Computed values

formula & case & functional & remark & activation energy for reaction out of the adsorbed state from the Arrhenius equation at 250 °C [eV] & log10 of the forward rate constant from the adsorbed state (s⁻¹) at 250 °C & log10 of the rate constant of the reverse reaction in s⁻¹ at 250 °C & log10 of the reactive uptake coefficient at 250 °C \\
\hline
bare ruthenium(0001) & reaction MeSH → SMe* + H* (by S-H scission; MeSH = methanethiol), at a gas pressure of 10 Pa, in a 1.01 nm² simulation cell & transition-state theory on rev-vdW-DF2//r²SCAN+rVV10 & this method missed its lab check on sticking probabilities & 0.14 & 11.2 & -2.2 & 0.0 \\